Calculated properties

Within PET-OMat-S (machine-learned potential), Au3In8Pd2 (010) (#65) (slab thickness = 13.0 Å) is found to have a surface energy of 0.77 J/m².
A substitutional chlorine impurity at the tellurium site (ClTe) in AlCuSTe (#9) (1-in-8 replacement) was studied in PBEsol, where its calculated widest gap near the Fermi level equals 0.965 eV and its calculated gap between filled and empty levels equals 0.000 eV.
NiSi3Sr2 (#25) was studied in HSE06, where its density of states within about 0.4 eV of the Fermi level equals 0.295 states/eV per atom.
A neutral Rh vacancy in La4Rh (I41/amd) (30-atom cell) was studied in MVS, where its density of states within about 0.4 eV of the Fermi level equals 1.244 states/eV per atom.
Within r2SCAN, CdSr3CaO5 (Cm) is found to have a calculated band gap of 3.07 eV.
The (110) surface of TaRhCoZn (F-43m) (8.5 Å film) was studied in HSE06, where its calculated band gap equals 0.00 eV.
The (11-20) surface of Ba5Sr2 (R-3m) (10.2 Å film) was studied in r²SCAN+D4, where its density of states within about 0.2 eV of the Fermi level equals 1.268 states/eV per atom.
Within HSE06, a substitutional arsenic impurity at the bismuth site (AsBi) (site 1 of 2) in BiO2 (#52) (1-in-16 replacement) (remark: doubtful: it includes the strain energy of another functional's geometry) is found to have a substitution energy of 0.59 eV.
A 2D slab of NbS8Sn3 (#12) (layer count 1) was studied in optB88-vdW, where its calculated band gap equals 0.00 eV.
A neutral cadmium vacancy (VCd) (next to 3 S and 1 Se) in Cd3Mg3S5Se (#6) (supercell size: 24 atoms) was studied in r2SCAN, where its mean outward shift of the defect site's first shell of neighbours equals -0.026 Å and its largest shift of a host atom equals 0.080 Å.
Within PBEsol, Ni2Pd3 (#15) is found to have a calculated band gap of 0.00 eV.
Within HSE06, Ba2Nb2O7 (#4) is found to have a calculated widest gap near the Fermi level of 4.434 eV and a calculated gap between filled and empty levels of 4.434 eV.
A neutral barium-on-strontium antisite (BaSr) in Ag6BaSr2 (#191) (supercell size: 27 atoms) was studied in HSE12, where its density of states within about 0.4 eV of the Fermi level equals 0.327 states/eV per atom.
Within HSE06, AgBiSr (110) (#216) (slab thickness = 10.0 Å) is found to have a calculated band gap of 0.61 eV.
A substitutional zirconium impurity at the titanium site (ZrTi) in F9MnTi2 (#164) (with 25% zirconium) was studied in r2SCAN, where its calculated widest gap near the Fermi level equals 1.168 eV and its calculated gap between filled and empty levels equals 0.000 eV.
A neutral gallium vacancy (VGa) in GaNiY (#62) (24-site supercell, all Δμ = 0 relative to the elemental phases) was studied in LDA (remark: doubtful: it includes the strain energy of another functional's geometry), where its formation energy equals 2.67 eV.
Within HSE06, antiperovskite HNa3Se is found to have a longitudinal speed of sound in a polycrystal of 4.670 km/s, a transverse speed of sound in a polycrystal of 2.875 km/s and an elastic Debye temperature of 358.0 K.
A neutral nickel-on-iron antisite (NiFe) in CrFeNi6 (#123) (32-site supercell, all Δμ = 0 relative to the elemental phases) was studied in PET-OMat-S (machine-learned potential), where its formation energy equals 0.36 eV.
Within HISS, BiInS3 (001) (#62) (slab thickness = 6.5 Å) (remark: doubtful: it includes the strain energy of another functional's geometry) is found to have a surface energy of 0.09 J/m².
A substitutional niobium impurity at the tantalum site (Nb_Ta) in Mo2TaVW4 (#115) (1-in-4 replacement) was studied in HSE06, where its substitution energy equals 0.11 eV.
Within HSE06, Br6K2Os (110) (#12) (slab thickness = 11.7 Å) is found to have a surface energy of 0.05 J/m².
Within MACE-MPA-0 (machine-learned potential), ordered BaZn2Si0.5Ge1.5O7 (#6) is found to have a transverse speed of sound in a polycrystal of 2.417 km/s and an elastic Debye temperature of 325.0 K.
When In2Ge2O7 (C2/m) is measured, the band gap is 4.43 eV. Within CAM-B3LYP, thortveitite-type In2Ge2O7 (C2/m) is found to have a calculated widest gap near the Fermi level of 6.982 eV and a calculated gap between filled and empty levels of 6.982 eV.
Within LDA, CuSn4 (#125) (remark: without LO-TO splitting) is found to have a highest zone-center phonon frequency of 145 cm⁻¹.
Al3Ge2MnY3 (10-10) (#189) (slab thickness = 17.9 Å) was studied in HISS (remark: not the ground state), where its calculated band gap equals 0.00 eV.
A substitutional phosphorus impurity at the sulfur site (PS) (site 5 of 5) in Pb7S5SeTe (#44) (with 10% phosphorus) was studied in r2SCAN, where its lattice constant a equals 4.279 Å, its lattice constant b equals 6.048 Å, its lattice constant c equals 30.62 Å, its mean distance from the doped site to its 6 nearest neighbours equals 2.925 Å and its change in volume per atom equals -0.239 %.
The (100) surface of La2Sc2Bi2P (I4/mmm) (7.3 Å film) was studied in PET-MAD-S 1.6 (machine-learned potential), where its surface energy equals 0.87 J/m².
A neutral Ag vacancy (next to 5 Ag, 2 Sc and 3 Y) in YScAg4 (Cmmm) (36-atom cell, from the pure elements) was studied in HSE06 (remark: doubtful: it includes the strain energy of another functional's geometry), where its formation energy equals 1.25 eV.
Co3Mo3Nb (#187) was studied in SOGGA, where its formation energy equals -0.09 eV per atom.
ordered In0.8Al0.2P0.6Sb0.2As0.2 (#8) was studied in PBEsol (remark: doubtful: the gap is so narrow that the bands may be crossed or inverted), where its calculated band gap equals 0.09 eV.
A neutral fluorine vacancy (VF) in F6TiZn (#225) (supercell size: 32 atoms) was studied in r2SCAN, where its mean outward shift of the defect site's first shell of neighbours equals 0.059 Å and its largest shift of a host atom equals 0.219 Å.
A 2D slab of HfSTe (#6) (N = 2 layers) was studied in r²SCAN+D3(BJ), where its mean distance to the nearest neighbour equals 2.646 Å, its height between the outermost atoms equals 10.22 Å and its mean spacing of the layers equals 6.520 Å.